DFT results

compound & space group & theory & remark & average electron effective mass [mₑ] \\
\hline
ordered WS$_{1.5}$Se$_{0.5}$ & Cm & r2SCAN+rVV10 & doubtful & 0.53 \\
ordered Rb$_{0.5}$K$_{0.5}$CuH$_2$ & F-43m & DFT-PBEsol & - & 0.23 \\
ordered BiOCl$_{0.5}$Br$_{0.5}$ & P4mm & r2SCAN+D3(BJ) & - & 0.37 \\
CsRbPdH$_4$ & P-4n2 & WC & - & 1.13 \\